Calculated properties

Crystal	Case	Functional	Remark	Isotropic ¹¹⁵In HFCC [MHz]	¹¹⁵In A-tensor principal value (smallest by absolute value) [MHz]	Principal hyperfine parameter A$_{ii}$ of ¹¹⁵In (second largest in magnitude) [MHz]	Principal ¹¹⁵In hyperfine coupling constant of greatest magnitude [MHz]
a-InGaZnO$_{4}$ obtained at a quenching rate of 270 K ps⁻¹	In atom (neighbours O at 2.13, 2.15, 2.16, 2.18, 2.19 and 2.50 Å; nearest metal Zn at 2.98 Å; 4.76 Å from the defect) at an O vacancy (charge +1; the missing O was bonded to 1 In and 2 Zn; nearest metals Zn at 1.7 Å, In at 1.9 Å, Zn at 2.3 Å, In at 3.3 Å and Zn at 3.3 Å)	HSE06 on r²SCAN geometries	not checked against measurements; a learned potential made the glass; it may ionize in a larger cell; this method's Ga and In couplings were 30 to 70% too small in two measured radicals; the isotropic part lacks core polarization; this form is never the stable one in HSE06	119	116	116	124